First-principles data

r2SCAN-D4//ωB97X-D3(BJ) gives the gas-phase dissociative electron attachment e⁻ + ZnH(NEtMe) → Zn(NEtMe)⁻ + H (remark: not checked against measurements) a thermochemical reaction threshold ΔE(0 K) of 2.11 eV. B2GP-PLYP-D3(BJ)//ωB97X-D3(BJ) predicts that the gas-phase ion-pair formation e⁻ + GaMe2(NEt2) → GaMe2⁻ + NEt2⁺ (rearranged) + e⁻ (remark: not checked against measurements) has a thermochemical reaction threshold ΔE(0 K) of 7.60 eV. PBE0-D3(BJ)//ωB97X-D3(BJ) predicts that the gas-phase ion-pair formation e⁻ + CF3CH2OCF2CHF2 → CHF2CF2OCH2⁺ + CF3⁻ + e⁻ (parent molecule: 1,1,2,2-tetrafluoroethyl 2,2,2-trifluoroethyl ether) (remark: not checked against measurements) has a thermochemical reaction threshold ΔE(0 K) of 10.30 eV. PBE0-D3(BJ)//ωB97X-D3(BJ) gives the gas-phase dissociative electron attachment e⁻ + Al(SiH3)3 → Al(SiH3)2 + SiH3⁻ (remark: not checked against measurements) a thermochemical reaction threshold ΔE(0 K) of 1.46 eV. ωB97M-V//ωB97X-D3(BJ) predicts that the gas-phase DEA channel AlH(OSiH₃) + e⁻ → AlH + SiH₃O⁻ (remark: not checked against measurements) has a thermochemical reaction threshold ΔE(0 K) of 0.96 eV. CCSD(T)//ωB97X-D3(BJ) predicts that the dissociative (e,2e) ionization of gas-phase CF₃COOH to OH⁺ and neutral CF₃CO (parent molecule: trifluoroacetic acid) has a thermochemical reaction threshold ΔE(0 K) of 17.56 eV. r2SCAN-D4//ωB97X-D3(BJ) gives the gas-phase dissociative electron attachment e⁻ + MoO(OMe) → MoO⁻ + OCH3 (remark: not checked against measurements; a ground state's spin is unsure) a thermochemical reaction threshold ΔE(0 K) of 3.48 eV. PBE0-D3(BJ)//ωB97X-D3(BJ) predicts that the dissociative (e,2e) ionization of gas-phase Fe(CO)(NO)₂ to NO⁺ and neutral Fe(CO)(NO) (remark: not checked against measurements) has a thermochemical reaction threshold ΔE(0 K) of 11.65 eV. ωB97M-V//ωB97X-D3(BJ) predicts that the gas-phase dissociative electron attachment e⁻ + B(vinyl)Cl2 → B(vinyl)Cl⁻ + Cl (remark: not checked against measurements; a ground state's spin is unsure) has a thermochemical reaction threshold ΔE(0 K) of 4.50 eV. r2SCAN-D4//ωB97X-D3(BJ) predicts that the gas-phase ion-pair formation e⁻ + In(MeCp)Me → InMe⁺ + MeCp⁻ + e⁻ (remark: not checked against measurements) has a thermochemical reaction threshold ΔE(0 K) of 6.93 eV. ωB97M-V//ωB97X-D3(BJ) gives the gas-phase dissociative electron attachment e⁻ + Mo(PhEt)(CO) → Mo(CO)⁻ + PhEt (PhEt: ethylbenzene) (remark: not checked against measurements; the double hybrid and the other functionals disagree; a ground state's spin is unsure; spin-contaminated) a thermochemical reaction threshold ΔE(0 K) of 1.93 eV. ωB97M-V//ωB97X-D3(BJ) predicts that the gas-phase ion-pair formation e⁻ + GeEt3 → GeEt2⁻ + C2H5⁺ + e⁻ (remark: not checked against measurements) has a thermochemical reaction threshold ΔE(0 K) of 9.30 eV. PBE0-D3(BJ)//ωB97X-D3(BJ) gives the gas-phase EI fragmentation pathway ZrClI + e⁻ → ZrCl + I⁺ + 2e⁻ (remark: not checked against measurements; includes a large, rough spin-orbit shift; a ground state's spin is unsure) a thermochemical reaction threshold ΔE(0 K) of 14.21 eV. B2GP-PLYP-D3(BJ)//ωB97X-D3(BJ) gives the reaction TaOF₃(g) + e⁻ → TaF₃(g) + O⁻(g) (remark: not checked against measurements) a thermochemical reaction threshold ΔE(0 K) of 6.70 eV. PBE0-D3(BJ)//ωB97X-D3(BJ) predicts that the gas-phase dissociative electron attachment e⁻ + Si(OH)2(OMe)2 → Si(OH)2(OMe) + OCH3⁻ (remark: not checked against measurements) has a thermochemical reaction threshold ΔE(0 K) of 3.63 eV. B2GP-PLYP-D3(BJ)//ωB97X-D3(BJ) predicts that the reaction PO₂I(g) + e⁻ → POI(g) + O⁻(g) (remark: not checked against measurements) has a thermochemical reaction threshold ΔE(0 K) of 3.59 eV.